Computed values

Ca23Hf4TaO32 (space group Cmmm) / r2SCAN / heat of formation: -3.27 eV per atom
GdMg2Ir (space group Cmcm) / r2SCAN / density: 7.64 g/cm^3 / ΔE vs. competing phases: 20 meV per atom / cohesion energy: 4.12 eV per atom / electronic DOS g(E_F): 0.54 per eV per atom